DFT results

With r2SCAN, we obtain for rhombohedral Sc₃MgIr₄ (#166) a CIELAB lightness L* of 79, a color coordinate a* of 0.00, a CIELAB b* (+ yellow, − blue) of 19 and a chroma in the CIE L*a*b* colour space of 19.
With r2SCAN, we obtain for orthorhombic Sr₃Pd₂Ge₃ (#63) a CIELAB lightness L* of 73, a color coordinate a* of 1, a CIELAB b* (+ yellow, − blue) of 3 and a chroma in the CIE L*a*b* colour space of 3.